DFT results

B3LYP-D4/C-PCM with 12 explicit outer waters run on [RuF(H2O)5]³⁺ dissolved in water, octahedral coordination, spin triplet finished: mean bond length from Ru to F = 1.878 Å, mean bond length from Ru to water = 2.006 Å, number of hydrogen bonds donated to the outer waters = 10, number of hydrogen bonds accepted from the outer waters = 0.00
B3LYP-D4/C-PCM with 12 explicit outer waters run on [RuF3(OH)2(H2O)]²⁻(aq), six-coordinate octahedral, total spin 1/2 finished: mean bond length from Ru to F = 2.061 Å, mean bond length from Ru to hydroxide = 1.999 Å, mean bond length from Ru to water = 2.121 Å, number of hydrogen bonds donated to the outer waters = 3, number of hydrogen bonds accepted from the outer waters = 9
B3LYP-D4/C-PCM with 12 explicit outer waters run on aqueous [RuF5(H2O)]⁻, octahedral, triplet finished: mean bond length from Ru to F = 1.934 Å, mean bond length from Ru to water = 1.987 Å, number of hydrogen bonds donated to the outer waters = 2, number of hydrogen bonds accepted from the outer waters = 6
B3LYP-D4/C-PCM with 12 explicit outer waters run on aqueous [RuF(OH)5]²⁻, octahedral, triplet (remark: a species may have a lower form) finished: mean bond length from Ru to F = 2.028 Å, mean bond length from Ru to hydroxide = 1.990 Å, number of hydrogen bonds donated to the outer waters = 4, number of hydrogen bonds accepted from the outer waters = 10
B3LYP-D4/C-PCM with 12 explicit outer waters run on [RuF2(H2O)4] (solvent: water), S = 0 state in an octahedral environment finished: mean bond length from Ru to F = 2.136 Å, mean bond length from Ru to water = 2.158 Å, number of hydrogen bonds donated to the outer waters = 8, number of hydrogen bonds accepted from the outer waters = 8